| Crystal | System | Method | Remark | Result |
|---|---|---|---|---|
| a-Ga-Zn-O (cation ratio Ga:Zn = 1:1) | O atom (neighbours Ga at 1.81 Å (which has 4 O), Ga at 1.83 Å (4 O), Zn at 2.04 Å (4 O); 2.28 Å from the defect) at an O vacancy (charge +2; the missing O was bonded to 1 Ga and 3 Zn; nearest metals Zn at 2.0 Å, Zn at 2.3 Å, Zn at 2.5 Å, Ga at 3.2 Å and Ga at 3.2 Å) | LAK on r2SCAN geometries | such values missed their lab check; a learned potential made the glass; includes a lasting rearrangement of the glass | ¹⁷O NMR quadrupolar coupling parameter C_Q 5.32 MHz; EFG tensor asymmetry 0.51 |
| non-crystalline Ga2O3 | O atom (bonded to 2 Ga at 1.78 Å), non-defective cell, melt-quench realization 2 | r2SCAN with semicore states | such values missed their lab check; a learned potential made the glass | ¹⁷O NMR quadrupolar coupling parameter C_Q 4.87 MHz |
| non-crystalline InGaZnO4 | O atom (bonded to 1 In, 1 Ga and 1 Zn; 3.73 Å from the defect) at interstitial H (charge +1; as a hydroxyl; nearest metals Ga at 2.4 Å, Zn at 2.4 Å, Zn at 2.5 Å, Zn at 2.8 Å and Ga at 2.9 Å) | LAK on r2SCAN geometries | such values missed their lab check; a learned potential made the glass | ¹⁷O NMR quadrupolar coupling parameter C_Q -2.85 MHz |
| amorphous In-Ga-Zn oxide (In:Ga:Zn = 4:1:1) | O atom (bonded to 3 In and 1 Zn; 2.56 Å from the defect) at interstitial H (charge -1; as a hydroxyl; nearest metals Ga at 2.3 Å, In at 2.4 Å, In at 2.6 Å, Zn at 2.7 Å and In at 2.7 Å) | LAK on r2SCAN geometries | such values missed their lab check; a learned potential made the glass; metals trap two of the electrons, and in HSE06 such forms are almost never as stable as charge +1; the sign means little, as η is near 1 | ¹⁷O NMR quadrupolar coupling parameter C_Q -2.17 MHz |